| Formula | Symmetry | System | Method | Remark | Result |
|---|---|---|---|---|---|
| BaZrP2 | R-3m | - | PET-OMAD-S (machine-learned potential) | - | lowest optical phonon at the zone centre (negative if imaginary) 96.11 cm⁻¹ |
| Y-Pt-Ni compound Y3Pt2Ni | P2_1/m, monoclinic | - | HSE | - | calculated band gap 0.00 eV |
| La5NS4 | I4/mmm | (100) surface, 8.1 Å film | r²SCAN | - | surface energy 0.93 J/m2 |
| Ti4Ru5Ga | P4/mmm | - | HSE | - | density of states within about 0.2 eV of the Fermi level 0.170 states/eV per atom |
| Ba4Ag2N | - | (010) film, about 12 Å thick (on the ordered crystal's own axes), with Sr for the outermost Ba | GGA-PBEsol | - | work function 2.40 eV |
| Ti-Cu-Sn compound TiCuSn4 | P4/mcc, tetragonal | (101)-oriented surface, 8.4 Å thin film | r²SCAN | - | surface energy 0.59 J/m2 |
| yttrium bismuth molybdenum nitride (YBiMo2N6) | C2/c, monoclinic | - | r²SCAN | - | electron effective mass 0.72 m_e |
| Rb4Li4SeSTe2 | I4mm, tetragonal | - | mTASK | - | electron effective mass 0.51 m_e |
| Hg4SiSe6 | Cc | Al substituting for Si, 1 in 4 | GGA-PBEsol | - | lattice constant a 12.85 Å; lattice constant b 7.384 Å; lattice constant c 12.83 Å; mean distance from the doped site to its 4 nearest neighbours 2.372 Å; change in volume per atom -0.001 % |
| zirconium iron antimonide (ZrFeSb) | P6_3mc, hexagonal | (11-20)-oriented surface, 4.3 Å thin film | MACE-MPA-0 (machine-learned potential) | - | surface energy 1.31 J/m2 |
| lanthanum tin oxide (La2SnO5) | Pbam, orthorhombic | Ga(Sn), 1-in-4 replacement | r²SCAN | - | net spin moment of the cell 1 μB; largest spin moment on one atom 0.243 μB |
| calcium copper phosphide (CaCu4P2) | R-3m, rhombohedral | Pb(Cu) (6-fold site), 1-in-16 replacement | r²SCAN | - | lattice constant a 4.066 Å; lattice constant c 22.91 Å; mean distance from the doped site to its 6 nearest neighbours 2.747 Å; change in volume per atom 6.173 % |
| CuClI | P-1, triclinic | (100)-oriented surface, 16.2 Å thin film | HSE | - | calculated band gap 0.00 eV |
| Hf-Ta-Pd compound HfTaPd6 | P6_3/mmc, hexagonal | - | HSE12 | - | density of states within about 0.4 eV of the Fermi level 0.201 states/eV per atom |
| TiZnGa | - | (11-20) film, about 8 Å thick | vdW-DF2 | - | density of states within about 0.2 eV of the Fermi level 0.746 states/eV per atom |
| tantalum tin selenide (TaSnSe2) | P-6m2, hexagonal | Bi(Sn), 1-in-9 replacement | PET-OMAD-S (machine-learned potential) | - | substitution energy 0.02 eV |
| B2 YbZn | - | Al(Zn), 1-in-16 replacement | GGA-PBEsol | doubtful | density of states within about 0.4 eV of the Fermi level 4.376 states/eV per atom |
| In6AlAs6Sb | R3m, rhombohedral | H(i)×, 42-atom simulation cell, with respect to the elemental phases | DFT-LDA | doubtful: it includes the strain energy of another functional's geometry | formation energy 0.76 eV |
| copper chromium selenide (Cu2CrSe4) | P-42m, tetragonal | - | r2SCAN+rVV10 | - | volume 22.3 Å³/atom |
| La-Cu-Al compound La3Cu2Al3 | P2_1/m, monoclinic | Pb(Al) (9-fold site), 1-in-12 replacement | GGA-PBEsol | - | density of states within about 0.4 eV of the Fermi level 0.782 states/eV per atom |
| barium chromium sulfide (Ba3Cr2S6) | R-3c, rhombohedral | V(Ba)×, 44-atom simulation cell, with respect to the elemental phases | GGA-PBEsol | not the ground state | formation energy 4.98 eV |
| GdOCl | P4/nmm, tetragonal | (100)-oriented surface, 5.8 Å thin film | PBEsol+SOC | - | ionization potential 5.48 eV |
| delafossite LaCuO2 | R-3m | - | optB88-vdW | - | calculated widest gap near the Fermi level 2.559 eV; calculated gap between filled and empty levels 2.559 eV |
| thallium technetium chloride (Tl2TcCl6) | Fm-3m, cubic | Tl(Tc)×, 36-atom simulation cell, with respect to the elemental phases | GGA-PBEsol | - | formation energy 0.54 eV |